Calculated properties

gas-phase dissociative electron attachment e⁻ + TeMe(vinyl) → TeMe + C2H3⁻ by ωB97M-V//ωB97X-D3(BJ) (remark: not checked against measurements) -> 0 K thermochemical threshold energy 1.89 eV
gas-phase DEA pathway of SiH(NH2)3 with SiH(NH2)2⁻ as the ionic fragment and NH2 as the neutral fragment by r2SCAN-D4//ωB97X-D3(BJ) (remark: not checked against measurements) -> 0 K thermochemical threshold energy 3.82 eV